| compound | symmetry | case | theory | result |
|---|---|---|---|---|
| Heusler AlCo<sub>2</sub>Zr | - | double counting: fixed, bands: pbesol, kelvin: 600 | PBEsol+DMFT at 600 K with a fixed double counting | magnetic ions' share of the states at the poorer edge of the gap by DMFT, taken as 0 if there is no gap or a wide band sets it 0.00 % |
| monoclinic HfLaO<sub>5</sub>Sb | P2<sub>1</sub>/c | - | r2SCAN+rVV10 | theoretical band gap 1.44 eV |